Task: estimate the PET-OMat-S (machine-learned potential) result for HfN$_{3}$TiZr (space group P3m1).
Answer: atomic volume 11.2 Å^3/atom